Calculated properties

We ran rev-vdW-DF2 on trigonal palladium thiophosphate (Pd3P2S8) (space group P-3m1, no. 164) and found that its electron band mass is 1.00 m₀.
We ran GFN1-xTB (tight binding) on hexagonal NbMoS4 (space group P-6m2, no. 187) (-0.75% uniaxial strain along [11-20]) and found that its mean atomic volume is 17.0 Å3/atom.
We ran HSE06@PBE on monoclinic InGaO3 (space group C2/m, no. 12) (at 8 GPa) and found that its calculated Eg (direct) is 3.361 eV. Experimentally, InGaO3 (β-Ga2O3 type, C2/m) at ambient pressure has a band gap of 3.3 eV (approximate).
When trigonal MoVSeTe3 (space group P3m1, no. 156) is calculated with DFT (r2SCAN), the net magnetization is 0.17 μB per atom.
When rhombohedral ordered Cd0.5Zn0.5Se (space group R3m, no. 160) is calculated with r2SCAN+rVV10, the mean atomic volume is 25.3 Å3/atom.
We ran DFT (r2SCAN) on monoclinic Si6Ge3CSn2 (space group Cm, no. 8) and found that its mean atomic volume is 21.0 Å3/atom.
When Cu6SnSi (space group Pmm2) (+2.4% uniaxial strain along [010]) is calculated with DFT-PBEsol, the first-shell Cu bond distance (max.) is 3.095 Å and the strain averaged over the two transverse directions is -0.840 %.
We ran DFT (r2SCAN) on CoCr2VO6 (space group C2) and found that its highest spin moment of any atom is 2.860 μB.
We ran SevenNet-0+D3(BJ) (machine-learned potential) on orthorhombic Ti2N2O (space group Cmc21, no. 36) and found that its lowest optical phonon frequency at Γ (imaginary shown as negative) is 127.2 1/cm.
We ran PET-OMAD-S (machine-learned potential) on tetragonal HfTlAlBi2 (space group P-4m2, no. 115) (-2.4% biaxial strain in the (100) plane) and found that its E_strained − E_unstrained is 6.901 meV atom⁻¹ and its mean in-plane stress (negative in compression) is -1.506 GPa.
We ran DFT (r2SCAN) on trigonal Ge5Si (space group P3m1, no. 156) and found that its mean atomic volume is 22.3 Å3/atom.
When Al4P3As (space group Pmm2) is calculated with DFT (LDA), the electron band mass is 0.30 m₀.